Simulation summary

Q: What does HSE06 + SOC give for the interface of GaAs₁₋ₓSbₓ (x = 0.625) with InₓAl₁₋ₓAs (x = 0.25), coherently strained to (001)-oriented InP?
A: The conduction-band offset (In₀.₂₅Al₀.₇₅As minus GaAs₀.₃₇₅Sb₀.₆₂₅) is 0.251 eV, the valence-band offset (GaAs₀.₃₇₅Sb₀.₆₂₅ minus In₀.₂₅Al₀.₇₅As) is 0.854 eV, the computed energy gap of GaAs₀.₃₇₅Sb₀.₆₂₅ is 0.648 eV and the computed energy gap of In₀.₂₅Al₀.₇₅As is 1.75 eV.

Task: estimate the r2SCAN+rVV10 with HSE06 band edges result for a film of SiO₂ (100) [P4₁2₁2] on hexagonal CdSe (112̄0).
Answer: valence-band offset (SiO₂ minus CdSe) -3.30 eV and conduction-band offset (SiO₂ minus CdSe) 2.80 eV

Task: estimate the r2SCAN+rVV10 with HSE06 band edges result for Fm-3m LiCl(100) on P-3m1 PtS2(0001).
Answer: valence-band offset (LiCl minus PtS₂) -1.99 eV and conduction-band offset (LiCl minus PtS₂) 4.70 eV

Task: estimate the r2SCAN+rVV10 result for a film of cubic MgO (100) on orthorhombic BaZnOS (010).
Answer: ideal work of separation 0.358 J/m², shortest nearest-neighbor distance across the interface 2.81 Å and dipole potential step across the interface -0.208 eV

Q: What does r²SCAN give for amorphous La0.6Si0.4O1.7 on 4H-SiC (remark: a learned potential made the glass)?
A: The dielectric layer mass density is 4.93 g/cm^3 and the ε∞ of the gate dielectric is 3.39.

Task: estimate the r²SCAN result for cubic Fe₄Ti₃ScSb₄ in P4̄3m, no. 215.
Answer: atomic volume 18.6 A^3/atom

Task: estimate the r2SCAN+rVV10 result for a film of hexagonal PtSn (101̄0) on orthorhombic Sr₂Ta₂O₇ (010).
Answer: shortest nearest-neighbor distance across the interface 2.23 Å and dipole potential step across the interface 0.781 eV

Q: What does r2SCAN+rVV10 give for a film of hexagonal AlN (101̄0) on orthorhombic Si₂N₂O (110), lattice match 2?
A: The ideal work of separation is 3.27 J/m², the shortest nearest-neighbor distance across the interface is 1.77 Å and the dipole potential step across the interface is -1.37 eV.

Task: estimate the r2SCAN+rVV10 result for a film of trigonal SiO₂ (011̄1) on cubic BeS (110).
Answer: ideal work of separation 0.684 J/m², shortest nearest-neighbor distance across the interface 1.49 Å and dipole potential step across the interface -0.758 eV

Task: estimate the r2SCAN with hybrid band edges result for the 4H-SiC/Sc₀.₈Hf₀.₂O₁.₆ interface (remark: a learned potential made the glass; this method failed a lab check: barrier for electrons).
Answer: electron barrier height 0.547 eV

Task: estimate the GGA-PBEsol result for monoclinic Hf₂ScBiO₈ in P2, no. 3.
Answer: heat of formation -2.77 eV per atom

Task: estimate the r2SCAN+rVV10 with HSE06 band edges result for a film of cubic CdTe (111)B on trigonal BaMg₂Sb₂ (0001).
Answer: valence-band offset (CdTe minus BaMg₂Sb₂) -0.458 eV and conduction-band offset (CdTe minus BaMg₂Sb₂) -0.333 eV

Q: What does r2SCAN+rVV10 with HSE06 band edges give for orthorhombic SiB₃ (100) contacted by cubic Pt (100) (remark: this method failed a lab check: a barrier's change between two metals on one substrate)?
A: The Ec − EF at the interface is 1.07 eV and the EF − Ev at the interface is 1.12 eV.

Task: estimate the r2SCAN+rVV10 with HSE06 band edges result for a film of rhombohedral CdCl₂ (0001) on trigonal CaZn₂P₂ (0001).
Answer: valence-band offset (CdCl₂ minus CaZn₂P₂) -4.34 eV and conduction-band offset (CdCl₂ minus CaZn₂P₂) -0.972 eV

Q: What does r2SCAN+rVV10 give for a film of cubic KZnF₃ (100) on cubic MgO (100)?
A: The ideal work of separation is 2.00 J/m², the shortest nearest-neighbor distance across the interface is 1.98 Å and the dipole potential step across the interface is 0.362 eV.

Task: estimate the dielectric-dependent PBE0 result for the GaN/Al₀.₆P₀.₄O₁.₉ interface (remark: a learned potential made the glass).
Answer: computed insulator band gap 8.62 eV